Calculated properties

Formula & Symmetry & Theory & Cohesive energy [eV per atom] & observed \\
\hline
chalcocyanite (CuSO$_4$) & - & r²SCAN & 4.25 & cohesive energy 2385.2 kJ/mol, or 4.1201 eV per atom (298 K) \\
Ge2 Mn1 Na2 Se6 & I4/mcm, no. 140 & r2SCAN+rVV10 & 3.47 & - \\